{"formula": "Rh7Bi", "sg": "Fm-3m, cubic", "xc": "DFT (r2SCAN)", "D(EF) with spin-orbit interaction [per eV per atom]": 1.07}
{"formula": "MnPt2", "sg": "Cmcm, orthorhombic", "xc": "DFT (r2SCAN)", "D(EF) with spin-orbit interaction [per eV per atom]": 0.61, "spin-orbit-corrected cohesive energy E_coh [eV/atom]": 5.05}
{"formula": "Sc2RhPt", "sg": "P4/mmm, tetragonal", "xc": "DFT (r2SCAN)", "D(EF) with spin-orbit interaction [per eV per atom]": 0.47, "spin-orbit-corrected cohesive energy E_coh [eV/atom]": 5.77}
{"formula": "ScHfZr2N4", "sg": "P2/m, monoclinic", "xc": "DFT (r2SCAN)", "D(EF) with spin-orbit interaction [per eV per atom]": 0.28, "spin-orbit-corrected cohesive energy E_coh [eV/atom]": 7.07}
{"formula": "PbEuTeO6", "sg": "P312, trigonal", "xc": "DFT (r2SCAN)", "D(EF) with spin-orbit interaction [per eV per atom]": 0.53}
{"formula": "Ta5Nb5Mo2", "sg": "C2/m", "xc": "DFT (r2SCAN)", "D(EF) with spin-orbit interaction [per eV per atom]": 1.13}
{"formula": "Ta2FeNi9", "sg": "P4/mmm, tetragonal", "xc": "DFT (r2SCAN)", "D(EF) with spin-orbit interaction [per eV per atom]": 0.72, "spin-orbit-corrected cohesive energy E_coh [eV/atom]": 5.26}
{"formula": "Ru5Pt7", "sg": "Cm", "xc": "DFT (r2SCAN)", "D(EF) with spin-orbit interaction [per eV per atom]": 0.90, "spin-orbit-corrected cohesive energy E_coh [eV/atom]": 5.56}
{"formula": "Ta2Nb3C4", "sg": "C2/m", "xc": "DFT (r2SCAN)", "D(EF) with spin-orbit interaction [per eV per atom]": 0.27, "spin-orbit-corrected cohesive energy E_coh [eV/atom]": 7.84}
{"formula": "Ti6TaIn", "sg": "R-3m", "xc": "DFT (r2SCAN)", "D(EF) with spin-orbit interaction [per eV per atom]": 1.00}
{"formula": "Cr2Rh5Ir", "sg": "Pbam, orthorhombic", "xc": "DFT (r2SCAN)", "D(EF) with spin-orbit interaction [per eV per atom]": 0.94, "spin-orbit-corrected cohesive energy E_coh [eV/atom]": 5.13}
{"formula": "YAgCuTe3", "sg": "P21/m", "xc": "r2SCAN+rVV10", "D(EF) with spin-orbit interaction [per eV per atom]": 0.45}